Calculated properties

tetragonal (P4mm) PbZr0.5Ti0.5O3(001) sandwiched between short-circuited Ni(001) electrodes, 16 cation planes thick, ending in (Zr,Ti)O2 below and PbO above, ordered alloy, fcc Ni strained to fit the film, single domain, polarized toward the top interface, at the interface that the polarization points toward / r2SCAN+rVV10 (remark: not checked against measurements) / interplanar distance from the film's interfacial cation layer to the nearest electrode plane: 2.22 Å / electrode rumpling (first atomic layer): 0.48 Å / total Bader charge in the interface-side half of the electrode slab: -0.48 e/nm² / mean magnetic moment in the electrode's first plane: 0.64 μB / Bader atomic charge averaged over the film's outermost O atoms: -1.20 e / maximum O–cation rumpling at the film's termination (positive for O outward): -0.19 Å
a (111) superlattice of perovskite SrZrO3 and BaZrO3, 1 and 1 cation planes in turn, stress-free, space group Pmn21, pseudocubic axes a ≤ b ≤ c / PBEsol on r2SCAN+rVV10 geometries (remark: this method missed its lab check) / ε∞ along a: 4.79 / electronic dielectric constant ε∞ along b: 4.82 / electronic (ion-clamped) permittivity along c: 4.82
copper dialuminide (CuAl2) (space group I4/mcm, #140), unsupported (101) film with a thickness of 0.75 nm, made, 12 atomic planes, both surfaces ending in Al 0.34 Å above the adjacent Cu plane as cut, ordered N overlayer adsorbed on the upper surface at a coverage of 4.3 atoms nm⁻² / r2SCAN meta-GGA (remark: partly reconstructed from the ideal cut) / DOS at EF per conductor atom: 0.228 states/(eV atom)
shorted capacitor of wurtzite Al0.67Sc0.33N (0001) on Mo(110) and under Ti-ended TiN(111), 8 cation planes thick, ordered alloy with zigzag chains of the rarer cation, bcc Mo and rock-salt TiN strained to fit the film, abrupt single-domain model, polarized away from the top interface / RPBE on r2SCAN+rVV10 geometries (remark: the same calculation in HSE06 missed its lab check; the top electrode is strained by up to 5.6%) / EC − EF at the interface that the polarisation points away from: 0.59 eV / electron injection barrier at the electrode to which the polarization points: 1.29 eV / hole Schottky barrier height with polarization pointing away from the interface: 2.43 eV / φBp at the interface where P points from the film into the electrode: 1.72 eV
Pca2₁ Hf0.5Zr0.5O2, in-plane cell vectors of the polar phase's (101) plane scaled by -3% biaxial strain, own orientation of lowest energy, one special quasi-random Hf16Zr16O64 cell / r2SCAN+rVV10 (remark: not checked against measurements) / total energy relative to the ferroelectric orthorhombic (Pca2_1) film: 0.0 meV per formula unit
interstitially incorporated O2 molecule in underdense amorphous InGaZnO4 (density 5.53 g cm⁻³) / HSE06 hybrid DFT (remark: a learned potential made the glass; not checked against measurements; it may sooner change its charge at most sites; a lower hop is often missed; one hop doesn't show how mobile it is) / standard deviation across sites next to voids of the minimum single-jump diffusion barrier of O2 (q = 0): 0.98 eV
(111) surface of germanium with one F atop every top-layer Ge atom, etch step (*Ge)3GeF + NH3(g) → (*Ge)3Ge(NH2) + HF(g) (NH3 replacing F), 1.25 nm² supercell / r2SCAN+rVV10 / zero-point energy change upon adsorption prior to reaction: 0.14 eV / ZPE correction to the reaction energy (separated reactants → separated products): -0.05 eV
gaseous VEt3(OH), name: triethyl(hydroxo)vanadium / ωB97X-D3(BJ) / Hirshfeld partial charge on vanadium: 0.46 e / least positive Hirshfeld charge on one ethyl ligand: -0.10 e / most positive Hirshfeld charge on one ethyl ligand: -0.08 e / Hirshfeld charge on the OH ligand: -0.17 e / unpaired spin population on vanadium from Hirshfeld analysis: 1.00 / lowest Hirshfeld spin population on one ethyl ligand: -0.02
reaction AlH3(N(CH3)3)* → AlH3* + N(CH3)3* on Ir(111) precovered with 6.8 Cl per nm², supercell area of 1.03 nm² / harmonic transition-state theory on rev-vdW-DF2 (remark: this method missed its lab check on clean surfaces' barriers; an adsorbed state may be short-lived; it may split as it lands; only an estimate, as no saddle converged; may be too fast, as any rise to the separated fragments isn't counted) / log10 of the rate constant of the forward reaction in s⁻¹ at 200 °C: -5.8 / log10 of the rate constant of the forward reaction in s⁻¹ at 300 °C: -2.2 / log10 of the rate constant of the forward reaction in s⁻¹ at 400 °C: 0.3
gas-phase proton-transfer reaction Zn(C2H5)2 + H2O2 → Zn(C2H5)(OOH) + C2H6 / transition-state theory with Eckart tunneling on ωB97M-V//ωB97X-D3(BJ) (remark: this method missed its lab check on rates) / high-pressure-limit log₁₀(reaction efficiency per collision) at 100 °C: -12.6 / high-pressure-limit log₁₀(reaction efficiency per collision) at 200 °C: -11.1 / high-pressure-limit log₁₀(reaction efficiency per collision) at 300 °C: -10.1 / high-pressure-limit log₁₀(reaction efficiency per collision) at 400 °C: -9.3
2L WSi2N4 (parallel, AbBcBbA BcCaCcB), in-plane lattice strained -4% along both axes, site letters run upward, cations lowercase and anions uppercase / rev-vdW-DF2 with spin-orbit coupling (remark: not checked against measurements) / V_top − V_bottom (mean electrostatic potential at each layer's atoms): 84.9 mV
amorphous gallium zinc oxide with an atomic Ga:Zn ratio of 2:1, Ga atom (bonded to 4 O; 3.73 Å from the defect) at an O vacancy with one H 3.6 Å away (charge -1; as H on metal; the missing O was bonded to 2 Ga and 1 Zn; the metals nearest to the vacant site are Ga at 1.5 Å, Ga at 1.6 Å, Zn at 2.1 Å, Ga at 3.2 Å and Ga at 3.2 Å) / r2SCAN meta-GGA (remark: such values missed their lab check; a learned potential made the glass; metals trap two of the electrons; includes a lasting rearrangement of the glass) / ⁷¹Ga quadrupolar coupling constant C_Q: -14.6 MHz / EFG asymmetry parameter η: 0.89
TaF4(NH3)⁺ formation from gas-phase TaF5(NH3) (e⁻ + TaF5(NH3) → TaF4(NH3)⁺ + F + 2e⁻) / CCSD(T)//ωB97X-D3(BJ) (remark: not checked against measurements) / reaction threshold energy from thermochemistry at 0 K: 12.82 eV
amorphous Ga-Zn oxide (Ga:Zn = 5:1), Zn atom (with a share of the trapped electrons; neighbours O at 1.93, 2.03 and 2.07 Å; nearest metal Ga at 2.48 Å; 1.55 Å from the defect) at an O vacancy holding one H (charge -1; as H on metal; the missing O was bonded to 2 Ga and 2 Zn; nearest metals Zn at 1.6 Å, Ga at 1.8 Å, Ga at 2.1 Å, Zn at 2.2 Å and Ga at 3.2 Å) / LAK on r2SCAN geometries (remark: such values missed their lab check; a learned potential made the glass; metals trap two of the electrons) / C_Q (e²qQ/h) of ⁶⁷Zn: -21.6 MHz / EFG asymmetry parameter η: 0.80
carbon (C) (space group Fd-3m, #227), (Sn(C)–C(i)) defect complex, charge state -2, Cs symmetry / r2SCAN meta-GGA (remark: the defect has a further local mode, which wasn't calculated) / mean separation of the defect's carbon atom from 2 neighbouring carbon atoms: 1.345 Å / total spin magnetic moment: 0 μB
(101)-oriented alpha-cristobalite SiO2 with 4.9 Q3 Si-OH surface sites per nm², band of the Si-O stretch of OH bonded to Si (mixed with the motion of the slab's own bonds; bend of OH bonded to Si; the higher in wavenumber of 2 such; 5 modes per cell) at the reacting site before the step Sn-O-H* + HfCl4 → Sn-O-HfCl3* + HCl (earlier: SnCl4 binds at O-H and loses Cl as HCl, then H2O replaces the grafted group's Cl with OH, releasing HCl (three times)), 1.6 nm² surface cell / GGA-PBEsol (remark: not checked against measurements; rough, from few k-points) / per-cell infrared absorption intensity summed over x and y in the surface plane: 470 km/mol